Simulation summary

tetragonal NiIr₈ [I4/mmm] by SevenNet-0 (machine-learned potential) → minimum optical phonon frequency ω_min at the Γ point (imaginary modes negative) 56.29 cm⁻¹
ScVSb [Pnma] by MACE-MPA-0 (machine-learned potential) → minimum optical phonon frequency ω_min at the Γ point (imaginary modes negative) 70.39 cm⁻¹